First-principles data

When V₆Cr₅Tl (Immm) is calculated with SOGGA (remark: doubtful: the average over energy may be far from the value at the Fermi level itself, and can even change the other way), the DOS near E_F (about ±0.4 eV) is 0.889 states/eV per atom.